DFT results

According to r2SCAN+rVV10, Sr4Ti3O10:Pb (Ruddlesden-Popper structure, 2 Pb in place of Sr per 2 f.u.) (space group P-1, lowest-energy configuration sampled, fully relaxed at zero pressure) (remark: not checked against measurements) has a calculated bandgap energy of 1.88 eV.